Calculated properties

At the HSE06+D3(BJ) level, a sheet of WMo4Se10 (space group Cm) (2 layers) (remark: doubtful) shows an ionization energy of 5.5 eV. According to TM, the (110) surface of ZrMoO4 (space group I41/amd) (5.3 Å film) has an ionization energy of 4.0 eV. According to HSE03, the (100) surface of BaSe2S (space group P-421m) (14.1 Å film) has an ionization energy of 5.5 eV. According to HISS, a (101)-oriented GaAuSe$_{2}$ surface (space group I$\bar{4}$2m) (slab thickness = 5.1 Å) has an ionization energy of 6.8 eV. At the DFT-r2SCAN level, a (001)-oriented orthorhombic potassium cyanide surface (space group Pmmn) (slab thickness = 5.3 Å) shows an ionization energy of 6.6 eV. At the HSEsol level, a sheet of Mo$_{4}$TiS$_{8}$Se$_{2}$ (remark: doubtful) shows an ionization energy of 6.0 eV. According to optB88-vdW, a (010) film of LaPTe (film thickness ~8 Å, plane indexed on the ordered lattice, S replacing the outermost Te atoms) has an ionization energy of 4.1 eV. According to DFT (LDA), a sheet of RhBiBr$_{6}$ (space group C2) (thickness of 3 layers) has an ionization energy of 6.3 eV. According to DFT-r2SCAN, a (010)-oriented BaHOCl surface (space group Pnma) (slab thickness = 7.1 Å) has an ionization energy of 5.7 eV. According to r²SCAN+D3(BJ)-ATM, the (010) surface of KNaC2 (space group Pnma) (10.9 Å film) has an ionization energy of 4.9 eV. At the PBEsol+D3(BJ) level, a (010) slab of orthorhombic Au2BaGeTe4 (space group I222) (7.9 Å thin film) shows an ionization energy of 5.5 eV. According to DFT-PBEsol, a (100)-oriented CaSrTe$_{4}$ surface (space group P4/nbm) (slab thickness = 13.7 Å) has an ionization energy of 4.6 eV.